crystal, symmetry, functional, result
Sc₂BiAs, "R-3m, no. 166", r2SCAN-L, theoretical band gap Eg 0.00 eV
Eu₃InO, "Pm-3m, no. 221", PBEsol+SOC, magnetization M 4.18 μB/atom
Ca₃FeCu₂O₆, "C2/m, no. 12", LDA+SOC, mean density of states in a window of roughly ±0.4 eV centred on EF 0.314 states/eV per atom; largest on-site spin moment 2.570 μ_B; largest magnitude of the atomic orbital moment μL 0.072 μ_B
Ga₂AlAsSb₂, "P3m1, no. 156", optB88-vdW, mean density of states in a window of roughly ±0.2 eV centred on EF 0.047 states/eV per atom